Relaxed structures from a DFT study of As on Ga's site at the Ga core of the Lomer edge dislocation in GaP (F-43m)

They can include metastable forms and reference structures, such as a clean host or a free molecule. Learned potentials proposed many of the starting structures, and made any amorphous part.

The defect in the dipole's cell (AsGa279P280, charge +1, net moment 1 μB), relaxed in r2SCAN:
560
Lattice="19.1433 -19.3605 -1.9294 19.1434 19.3605 1.9258 0 0 15.4207" pbc="T T T"
Ga 19.163 -17.297 -0.002
P 17.37 -15.854 -0.002
P 21.181 -15.914 -0.002
Ga 19.663 -11.765 -0.001
Ga 23.496 -11.804 -0.002
Ga 15.912 -11.673 -0.001
Ga 12.146 -11.514 0
P 25.492 -10.46 -0.003
P 21.599 -10.384 -0.002
P 10.207 -10.259 0.002
P 14.077 -10.264 0.001
P 17.821 -10.333 0.001
Ga 8.291 -6.416 -0.004
Ga 12.128 -6.427 -0.001
Ga 15.874 -6.301 -0.008
Ga 19.608 -6.225 0
Ga 23.465 -6.208 -0.002
Ga 27.388 -6.136 -0.002
Ga 31.317 -6.136 -0.002
P 10.218 -5.163 0.008
P 6.459 -5.022 0.002
P 13.942 -5.007 -0.009
P 17.666 -4.843 0.003
P 21.478 -4.828 -0.001
P 25.365 -4.773 -0.002
P 33.339 -4.772 -0.004
P 29.353 -4.679 -0.002
Ga 8.975 -1.16 0.029
Ga 11.389 -1.121 0.027
Ga 5.302 -0.785 0.007
Ga 15.109 -0.783 0.011
Ga 1.455 -0.711 0.001
Ga 18.963 -0.712 0.001
Ga 22.845 -0.667 -0.001
Ga 35.859 -0.667 -0.004
Ga 26.782 -0.58 -0.003
Ga 31.919 -0.579 -0.003
P 18.781 -18.643 1.925
Ga 17.59 -14.5 1.926
Ga 21.394 -14.547 1.926
P 23.405 -13.2 1.925
P 19.546 -13.128 1.927
P 15.836 -12.993 1.927
Ga 10.207 -8.967 1.926
Ga 14.072 -8.971 1.926
Ga 17.824 -8.989 1.924
Ga 21.608 -8.996 1.926
Ga 25.489 -9.028 1.925
P 8.276 -7.699 1.926
P 12.143 -7.704 1.928
P 15.941 -7.613 1.923
P 19.694 -7.59 1.927
P 23.537 -7.612 1.925
P 27.416 -7.572 1.925
Ga 10.207 -3.876 1.932
Ga 6.563 -3.71 1.929
Ga 13.846 -3.704 1.927
Ga 17.482 -3.481 1.928
Ga 21.302 -3.451 1.926
Ga 25.24 -3.371 1.925
Ga 33.464 -3.371 1.924
Ga 29.352 -3.238 1.923
P 8.448 -2.429 1.931
P 11.962 -2.423 1.912
P 4.908 -2.126 1.929
P 15.505 -2.125 1.93
P 19.294 -2.062 1.927
P 23.155 -2.031 1.926
P 35.548 -2.031 1.924
P 27.161 -1.926 1.925
P 31.542 -1.926 1.924
Ga 7.856 1.848 1.936
Ga 12.545 1.853 1.94
Ga 3.879 2.021 1.93
Ga 16.532 2.021 1.929
Ga 20.395 2.064 1.927
Ga 24.165 2.124 1.926
Ga 34.535 2.124 1.925
Ga 27.7 2.565 1.926
Ga 31.001 2.566 1.924
P 10.205 2.991 1.929
P 5.988 3.336 1.928
P 14.421 3.331 1.927
P 18.375 3.444 1.926
P 22.187 3.508 1.926
P 25.757 3.77 1.926
P 32.943 3.77 1.925
P 29.35 4.115 1.925
Ga 8.271 7.422 1.929
Ga 12.145 7.422 1.928
Ga 16.057 7.548 1.923
Ga 19.893 7.594 1.926
Ga 23.646 7.689 1.926
Ga 27.41 7.847 1.926
P 10.208 8.881 1.926
P 14.066 8.899 1.926
P 17.955 8.97 1.924
P 21.735 9.026 1.926
P 25.48 9.099 1.927
Ga 23.677 13.049 1.925
Ga 19.952 13.137 1.926
Ga 16.097 13.154 1.926
P 18.082 14.534 1.926
P 21.894 14.519 1.927
Ga 19.163 -17.297 3.853
P 17.37 -15.854 3.854
P 21.181 -15.915 3.853
Ga 19.659 -11.76 3.853
Ga 23.495 -11.804 3.853
Ga 15.91 -11.67 3.854
Ga 12.146 -11.511 3.854
P 25.492 -10.461 3.852
P 21.598 -10.384 3.853
P 10.207 -10.253 3.854
P 14.077 -10.26 3.854
P 17.816 -10.326 3.853
Ga 8.291 -6.411 3.854
Ga 12.123 -6.414 3.854
Ga 15.874 -6.302 3.854
Ga 19.605 -6.22 3.853
Ga 23.464 -6.207 3.853
Ga 27.388 -6.133 3.852
Ga 31.316 -6.134 3.852
P 10.209 -5.158 3.854
P 6.457 -5.02 3.854
P 13.951 -5.014 3.854
P 17.663 -4.839 3.853
P 21.477 -4.826 3.853
P 25.364 -4.772 3.853
P 33.338 -4.772 3.852
P 29.352 -4.675 3.852
Ga 8.991 -1.177 3.854
Ga 11.412 -1.172 3.854
Ga 5.31 -0.783 3.855
Ga 15.099 -0.779 3.854
Ga 1.456 -0.711 3.855
Ga 18.959 -0.709 3.853
Ga 22.845 -0.667 3.853
Ga 35.858 -0.667 3.851
Ga 26.78 -0.581 3.852
Ga 31.919 -0.58 3.852
P 7.42 0.519 3.854
P 12.989 0.519 3.854
P 3.512 0.672 3.855
P 16.9 0.672 3.853
P 20.777 0.718 3.854
P 24.655 0.799 3.853
P 34.046 0.798 3.852
P 28.232 1.289 3.853
P 30.469 1.29 3.851
Ga 10.206 4.467 3.854
Ga 6.151 4.724 3.855
Ga 14.259 4.722 3.854
Ga 18.162 4.811 3.854
Ga 21.968 4.862 3.854
Ga 25.658 5.089 3.853
Ga 33.043 5.089 3.853
Ga 29.35 5.358 3.853
P 8.247 5.972 3.854
P 12.166 5.972 3.854
P 16.15 6.155 3.854
P 20.009 6.231 3.853
P 23.721 6.369 3.854
P 27.418 6.57 3.854
P 31.282 6.569 3.853
Ga 10.209 10.328 3.854
Ga 14.071 10.332 3.855
Ga 17.947 10.36 3.853
Ga 21.728 10.365 3.853
Ga 25.488 10.394 3.852
P 16.021 11.748 3.854
P 23.61 11.738 3.853
P 12.144 11.787 3.855
P 19.86 11.767 3.853
Ga 18.259 15.91 3.854
Ga 22.077 15.877 3.854
P 20.265 17.299 3.854
P 18.781 -18.642 5.78
Ga 17.591 -14.499 5.78
Ga 21.395 -14.547 5.779
P 23.407 -13.202 5.781
P 19.547 -13.127 5.779
P 15.836 -12.993 5.78
Ga 10.207 -8.967 5.782
Ga 14.072 -8.971 5.781
Ga 17.824 -8.989 5.783
Ga 21.608 -8.995 5.78
Ga 25.489 -9.027 5.779
Ga 29.352 -9.031 5.779
P 8.276 -7.699 5.783
P 12.143 -7.704 5.779
P 15.941 -7.613 5.784
P 19.694 -7.59 5.779
P 23.537 -7.612 5.78
P 27.416 -7.572 5.779
Ga 10.207 -3.876 5.776
Ga 6.563 -3.71 5.78
Ga 13.846 -3.704 5.781
Ga 17.482 -3.481 5.779
Ga 21.302 -3.451 5.78
Ga 25.24 -3.371 5.781
Ga 33.464 -3.371 5.779
Ga 29.352 -3.238 5.781
P 8.448 -2.429 5.777
P 11.962 -2.423 5.797
P 4.908 -2.126 5.78
P 15.505 -2.125 5.777
P 19.294 -2.062 5.78
P 23.154 -2.032 5.781
P 35.548 -2.031 5.779
P 27.161 -1.926 5.78
P 31.542 -1.926 5.78
Ga 7.856 1.848 5.773
Ga 12.545 1.853 5.768
Ga 3.879 2.02 5.78
Ga 16.532 2.021 5.778
Ga 20.395 2.063 5.78
Ga 24.165 2.124 5.78
Ga 34.535 2.123 5.779
Ga 27.7 2.565 5.78
Ga 31.001 2.566 5.779
P 10.205 2.991 5.779
P 5.988 3.336 5.781
P 14.421 3.331 5.781
P 18.375 3.444 5.782
P 22.187 3.507 5.781
P 25.757 3.77 5.78
P 32.943 3.77 5.78
P 29.35 4.115 5.78
Ga 8.27 7.422 5.78
Ga 12.145 7.422 5.78
Ga 16.058 7.548 5.785
Ga 19.895 7.596 5.781
Ga 23.648 7.693 5.781
Ga 27.411 7.85 5.78
P 10.208 8.88 5.782
P 14.066 8.898 5.783
P 17.955 8.971 5.783
P 21.736 9.028 5.781
P 25.483 9.104 5.78
Ga 19.952 13.137 5.78
Ga 23.678 13.053 5.78
Ga 16.096 13.154 5.781
P 18.081 14.534 5.781
P 21.893 14.52 5.78
Ga 19.165 -17.297 7.707
P 17.371 -15.854 7.708
P 21.184 -15.914 7.707
Ga 19.663 -11.764 7.707
Ga 23.497 -11.804 7.707
Ga 15.912 -11.673 7.708
Ga 12.146 -11.514 7.708
P 25.493 -10.46 7.707
P 21.599 -10.384 7.708
P 10.207 -10.259 7.706
P 14.077 -10.264 7.706
P 17.821 -10.333 7.706
Ga 8.291 -6.416 7.712
Ga 12.128 -6.427 7.709
Ga 15.874 -6.301 7.715
Ga 19.608 -6.225 7.707
Ga 23.465 -6.208 7.707
Ga 27.388 -6.135 7.707
Ga 31.317 -6.136 7.707
P 10.218 -5.163 7.701
P 6.459 -5.022 7.707
P 13.942 -5.007 7.717
P 17.666 -4.843 7.703
P 21.478 -4.828 7.707
P 25.365 -4.773 7.708
P 33.339 -4.772 7.707
P 29.353 -4.679 7.707
Ga 8.975 -1.16 7.679
Ga 11.389 -1.121 7.682
Ga 5.302 -0.785 7.703
Ga 15.109 -0.784 7.696
Ga 1.455 -0.711 7.709
Ga 18.962 -0.712 7.706
Ga 22.845 -0.668 7.708
Ga 35.859 -0.667 7.706
Ga 26.782 -0.58 7.708
Ga 31.919 -0.579 7.707
P 7.409 0.529 7.704
P 12.997 0.527 7.703
P 3.511 0.674 7.71
P 16.902 0.672 7.707
P 20.777 0.718 7.709
P 24.655 0.798 7.708
P 34.046 0.798 7.707
P 28.232 1.29 7.708
P 30.469 1.291 7.707
Ga 10.207 4.473 7.695
Ga 6.153 4.722 7.707
Ga 14.249 4.707 7.713
Ga 18.16 4.81 7.709
Ga 21.965 4.863 7.707
Ga 25.657 5.089 7.707
Ga 33.043 5.088 7.707
Ga 29.35 5.358 7.707
P 8.248 5.973 7.709
P 12.165 5.972 7.71
P 16.142 6.146 7.716
P 20.006 6.231 7.709
P 23.72 6.369 7.707
P 27.418 6.569 7.706
P 31.282 6.569 7.706
Ga 14.07 10.333 7.709
Ga 17.949 10.364 7.709
Ga 21.729 10.366 7.708
Ga 25.489 10.394 7.709
P 16.021 11.749 7.709
P 23.611 11.739 7.708
P 12.143 11.788 7.709
P 19.862 11.769 7.708
Ga 18.259 15.91 7.708
Ga 22.077 15.877 7.707
P 20.265 17.299 7.708
P 18.786 -18.642 9.636
Ga 17.591 -14.5 9.636
Ga 21.396 -14.547 9.635
P 23.407 -13.201 9.635
P 19.548 -13.128 9.635
P 15.837 -12.993 9.636
Ga 10.205 -8.978 9.635
Ga 14.076 -8.98 9.636
Ga 17.833 -8.999 9.634
Ga 21.611 -8.997 9.635
Ga 25.491 -9.028 9.635
Ga 29.352 -9.031 9.635
P 8.272 -7.711 9.633
P 12.143 -7.717 9.632
P 15.949 -7.628 9.633
P 19.697 -7.592 9.635
P 23.539 -7.613 9.635
P 27.417 -7.572 9.635
Ga 10.196 -3.929 9.642
Ga 6.548 -3.73 9.639
Ga 17.5 -3.498 9.632
Ga 21.306 -3.454 9.635
Ga 25.241 -3.372 9.635
Ga 33.466 -3.371 9.634
Ga 29.353 -3.238 9.633
P 8.463 -2.454 9.592
P 11.959 -2.442 9.636
P 4.915 -2.125 9.634
P 15.521 -2.133 9.622
P 19.298 -2.063 9.634
P 23.156 -2.032 9.636
P 35.551 -2.031 9.634
P 27.161 -1.926 9.635
P 31.543 -1.926 9.635
Ga 7.868 1.857 9.613
Ga 12.503 1.85 9.604
Ga 3.883 2.022 9.633
Ga 16.53 2.016 9.631
Ga 20.393 2.063 9.635
Ga 24.163 2.124 9.635
Ga 34.536 2.124 9.634
Ga 27.699 2.565 9.636
Ga 31.001 2.566 9.634
P 10.2 2.999 9.632
P 5.994 3.336 9.638
P 18.37 3.443 9.637
P 22.184 3.508 9.635
P 25.756 3.77 9.635
P 32.944 3.77 9.634
P 29.35 4.115 9.635
Ga 8.271 7.423 9.635
Ga 12.143 7.425 9.635
Ga 16.059 7.553 9.637
Ga 19.893 7.595 9.636
Ga 23.646 7.689 9.635
Ga 27.41 7.847 9.634
P 10.207 8.882 9.637
P 14.065 8.9 9.637
P 17.956 8.973 9.636
P 21.735 9.027 9.635
P 25.48 9.099 9.633
Ga 23.677 13.049 9.636
Ga 19.953 13.138 9.636
Ga 16.097 13.154 9.637
P 18.082 14.534 9.636
P 21.895 14.52 9.635
Ga 13.89 -3.729 9.666
P 14.403 3.308 9.656
Ga 19.165 -17.297 11.564
P 17.371 -15.854 11.564
P 21.184 -15.914 11.563
Ga 19.663 -11.765 11.564
Ga 23.497 -11.804 11.563
Ga 15.913 -11.674 11.564
Ga 12.146 -11.516 11.564
P 25.493 -10.461 11.563
P 21.599 -10.385 11.563
P 10.207 -10.26 11.564
P 14.078 -10.266 11.564
P 17.821 -10.333 11.564
Ga 8.28 -6.439 11.565
Ga 12.127 -6.448 11.564
Ga 15.9 -6.328 11.564
Ga 19.614 -6.228 11.563
Ga 23.467 -6.209 11.563
Ga 27.389 -6.134 11.563
Ga 31.316 -6.134 11.563
P 10.209 -5.191 11.565
P 13.962 -5.052 11.564
P 6.458 -5.03 11.565
P 17.671 -4.846 11.564
P 21.481 -4.828 11.563
P 25.366 -4.772 11.563
P 33.339 -4.772 11.562
P 29.353 -4.675 11.563
Ga 8.776 -1.308 11.564
As 11.43 -1.249 11.564
Ga 5.296 -0.795 11.565
Ga 15.166 -0.838 11.564
Ga 1.459 -0.713 11.565
Ga 18.966 -0.719 11.564
Ga 22.845 -0.668 11.564
Ga 35.861 -0.667 11.562
Ga 26.78 -0.581 11.563
Ga 31.921 -0.58 11.563
P 12.982 0.472 11.564
P 7.448 0.552 11.565
P 3.52 0.679 11.565
P 16.898 0.678 11.563
P 20.775 0.719 11.564
P 24.653 0.8 11.563
P 34.049 0.799 11.562
P 28.232 1.289 11.563
P 30.469 1.29 11.562
Ga 10.207 4.475 11.564
Ga 6.154 4.725 11.565
Ga 14.253 4.723 11.564
Ga 18.16 4.811 11.564
Ga 21.966 4.862 11.563
Ga 25.657 5.088 11.563
Ga 33.043 5.088 11.562
Ga 29.35 5.358 11.562
P 8.249 5.974 11.565
P 12.164 5.975 11.564
P 16.146 6.153 11.564
P 20.007 6.23 11.563
P 23.72 6.368 11.563
P 27.417 6.569 11.562
P 31.282 6.568 11.562
Ga 14.07 10.333 11.565
Ga 17.948 10.363 11.564
Ga 21.726 10.363 11.563
Ga 25.483 10.385 11.562
P 16.021 11.749 11.564
P 23.609 11.735 11.562
P 12.143 11.788 11.565
P 19.862 11.769 11.563
Ga 18.261 15.909 11.564
Ga 22.078 15.873 11.563
P 20.27 17.299 11.563
P 18.781 -18.642 13.491
Ga 17.591 -14.5 13.492
Ga 21.396 -14.548 13.492
P 23.407 -13.202 13.49
P 19.548 -13.128 13.492
P 15.837 -12.993 13.492
Ga 10.205 -8.978 13.494
Ga 14.076 -8.98 13.492
Ga 17.833 -8.999 13.493
Ga 21.611 -8.997 13.491
Ga 25.49 -9.028 13.49
Ga 29.352 -9.031 13.491
P 8.272 -7.711 13.496
P 12.143 -7.717 13.496
P 15.949 -7.628 13.495
P 19.697 -7.592 13.492
P 23.539 -7.613 13.491
P 27.417 -7.572 13.49
Ga 10.196 -3.929 13.487
Ga 6.548 -3.73 13.491
Ga 13.89 -3.729 13.463
Ga 17.501 -3.498 13.495
Ga 21.306 -3.454 13.491
Ga 25.241 -3.372 13.491
Ga 33.466 -3.37 13.49
Ga 29.353 -3.238 13.492
P 8.463 -2.454 13.537
P 11.959 -2.442 13.493
P 4.915 -2.125 13.496
P 15.521 -2.133 13.506
P 19.298 -2.063 13.493
P 23.156 -2.031 13.492
P 35.551 -2.031 13.489
P 27.161 -1.926 13.491
P 31.543 -1.926 13.49
Ga 7.868 1.857 13.516
Ga 12.503 1.85 13.524
Ga 3.883 2.022 13.497
Ga 16.53 2.016 13.496
Ga 20.393 2.063 13.492
Ga 24.163 2.124 13.491
Ga 34.536 2.124 13.49
Ga 27.699 2.565 13.491
Ga 31.001 2.566 13.489
P 10.2 2.999 13.497
P 5.994 3.336 13.491
P 14.403 3.308 13.473
P 18.37 3.443 13.491
P 22.184 3.508 13.491
P 25.756 3.77 13.491
P 32.944 3.77 13.49
P 29.35 4.115 13.49
Ga 8.272 7.423 13.494
Ga 12.143 7.424 13.494
Ga 16.059 7.553 13.492
Ga 19.893 7.595 13.491
Ga 23.645 7.689 13.491
Ga 27.409 7.845 13.49
P 10.207 8.882 13.492
P 14.065 8.899 13.492
P 17.956 8.973 13.491
P 21.735 9.026 13.491
P 25.48 9.098 13.491
Ga 23.672 13.044 13.491
Ga 19.952 13.136 13.491
Ga 16.096 13.154 13.492
P 18.083 14.534 13.492
P 21.894 14.519 13.491
P 7.409 0.529 15.425
P 12.997 0.527 15.426
P 3.51 0.674 15.421
P 16.902 0.672 15.42
P 20.777 0.718 15.419
P 24.655 0.799 15.418
P 34.046 0.798 15.417
P 28.232 1.29 15.419
P 30.469 1.292 15.417
Ga 10.207 4.473 15.434
Ga 6.153 4.722 15.423
Ga 14.249 4.707 15.415
Ga 18.159 4.81 15.419
Ga 21.965 4.862 15.419
Ga 25.656 5.088 15.419
Ga 33.043 5.088 15.418
Ga 29.35 5.357 15.418
P 8.248 5.973 15.421
P 12.165 5.972 15.419
P 16.142 6.145 15.413
P 20.006 6.23 15.418
P 23.72 6.368 15.419
P 27.417 6.569 15.419
P 31.282 6.568 15.418
Ga 14.07 10.333 15.42
Ga 17.949 10.363 15.419
Ga 21.727 10.363 15.419
Ga 25.483 10.385 15.42
P 16.021 11.748 15.419
P 23.609 11.735 15.419
P 12.144 11.788 15.419
P 19.862 11.769 15.419
Ga 18.261 15.909 15.419
Ga 22.077 15.873 15.42
P 20.27 17.299 15.419
